Simulation summary

r2SCAN predicts that Al at the Σ11 (332)[1-10] symmetric tilt grain boundary in bcc Mo (lowest-energy site, one solute atom per 0.93 nm²) has a shortest Al-Mo distance from the solute of 2.55 Å, a Bader charge of the Al solute of 1.03 e and a Voronoi volume of the Al solute of 15.6 Å³.